Calculated properties

When the (110) surface of Mg3Tb [Fm-3m] (5.1 Å film) is calculated with PBEsol+SOC (remark: doubtful), the density of states within about 0.2 eV of the Fermi level is 2.625 states/eV per atom.
When cubic SrBaSi [F-43m] is calculated with MACE-MPA-0+D3(BJ) (machine-learned potential), the formation energy is -0.31 eV per atom.
We ran PBEsol on In substituting for Al (site 1 of 6) in RhCu3Al6 [P3m1] (1 in 18) and found that its density of states within about 0.4 eV of the Fermi level is 0.198 states/eV per atom.
We ran PBEsol on orthorhombic PbCdCu2Te4 [Fmm2] and found that its lattice constant a is 8.822 Å, its lattice constant b is 8.831 Å, its lattice constant c is 12.48 Å, its density is 6.540 g/cm³, its mean distance to the nearest neighbour is 2.635 Å and its mean distance from Cd to its 4 nearest neighbours is 2.811 Å.
When a neutral C vacancy defect (VC) (next to 3 Sc and 3 Y) in trigonal Sc3YC2S2 [P3m1] (calculated in a cell of 32 atoms) is calculated with PBEsol, the density of states within about 0.4 eV of the Fermi level is 0.231 states/eV per atom.
When tetragonal RuWTa4 (110) [P4/mmm] (slab thickness = 9.0 Å) is calculated with r2SCAN+SOC, the density of states within about 0.2 eV of the Fermi level is 0.767 states/eV per atom.
We ran TASK on orthorhombic CaBa2S3 (100) [Immm] (slab thickness = 6.4 Å) and found that its computed band gap is 2.69 eV.
We ran optB88-vdW on a film, in (110) orientation, of ZnRhHf2 (ca. 9 Å thick) and found that its computed band gap is 0.00 eV.
We ran SOGGA on a Be atom occupying a Si lattice site (BeSi) (site 2 of 2) in orthorhombic SiO2 (silica) [Ibam] (1 of 12 replaced) and found that its net spin moment of the cell is 1.999 μB and its largest spin moment on one atom is 0.495 μB.
We ran vdW-DF-cx on the (001) surface of NbNiSi [Pnma] (14.0 Å film) (remark: doubtful: it includes the strain energy of another functional's geometry) and found that its surface energy is 3.21 J/m².
When the (010) surface of SrTeO4 [P2/c] (12.1 Å film) is calculated with PBEsol+D3(BJ), the ionization potential is 5.38 eV.
When Ba2Cu2O3 [C2/m] is calculated with r2SCAN, the volume is 21.1 Å³ per atom.